Calculated properties

Task: estimate the AM05 result for SbTe3 (space group R3m).
Answer: formation energy 0.0 eV per atom

Q: What does DFT-PBE give for Au2GaSb (space group Pmn2_1) (remark: doubtful: it includes the strain energy of another functional's geometry)?
A: The formation energy is -0.1 eV per atom.

Task: estimate the DFT-PBEsol result for FeBC (space group P63mc) (remark: doubtful: it includes the strain energy of another functional's geometry).
Answer: formation energy 0.0 eV per atom

Task: estimate the PET-OMAD-S (machine-learned potential) result for Hf2Sn2S7Te (space group Cm).
Answer: formation energy -0.9 eV per atom

Q: What does DFT-PBE give for In2VCS (space group P-6m2) (remark: doubtful: it includes the strain energy of another functional's geometry)?
A: The formation energy is 0.2 eV per atom.

Q: What does PET-MAD-S 1.6 (machine-learned potential) give for TaMoSe4 (space group P-3m1) (remark: doubtful: it includes the strain energy of another functional's geometry)?
A: The formation energy is -0.8 eV per atom.

Task: estimate the AM05 result for HfTiV2O8 (space group Cmm2).
Answer: formation energy -2.9 eV per atom

Q: What does LAK give for CaAgGe (space group P-62m) (remark: doubtful: it includes the strain energy of another functional's geometry)?
A: The formation energy is -0.3 eV per atom.